First-principles data

| crystal | system | theory | remark | energy per atom referenced to the P63mc structure [meV/atom] |
|---|---|---|---|---|
| 2H-SiC | wurtzite input cell | LDA | doubtful: it includes the strain energy of another functional's geometry | 3.35 |